Calculated properties

Formula	Space group	System	Method	Remark	Result	experiment
NaLi₂Bi	Fm3̄m, No. 225	same cell size and shape as NaLi₂Sb	DFT (PBEsol)	-	harmonic average of the effective mass of holes over crystal directions 0.136 m_0	-
zinc-blende InP	F-43m	at 6 GPa	rSCAN	-	harmonic average of the effective mass of holes over crystal directions 0.198 m_0	InP (zincblende, F-43m) at ambient pressure: hole mass = 0.6 m_e
Sc₂InN₃	I4/mmm, No. 139	(001)-plane biaxial strain: -0.75%	DFT (PBEsol)	doubtful	harmonic average of the effective mass of holes over crystal directions 0.467 m_0	-
Ga₂AlP₂Sb	I4̄m2, No. 119	-	revTPSS	-	harmonic average of the effective mass of holes over crystal directions 0.184 m_0	-
In₃BP₄	P4̄3m, No. 215	-	DFT (PBE)	doubtful	harmonic average of the effective mass of holes over crystal directions 0.504 m_0	-
2H-SnS2	P-3m1	-3% biaxial strain in the (0001) plane	LDA (VWN)	-	harmonic average of the effective mass of holes over crystal directions 0.507 m_0	-
CaZn₂P₂	P3̄m1, No. 164	uniaxial strain ε = -1% along [0001]	DFT (r2SCAN)	-	harmonic average of the effective mass of holes over crystal directions 0.242 m_0; strain energy per atom 0.637 meV atom⁻¹; longitudinal stress in uniaxial tension (+) or compression (−) -1.173 GPa	-
CsYTe₂	R3̄m, No. 166	-	DFT (r2SCAN)	-	harmonic average of the effective mass of holes over crystal directions 0.361 m_0	-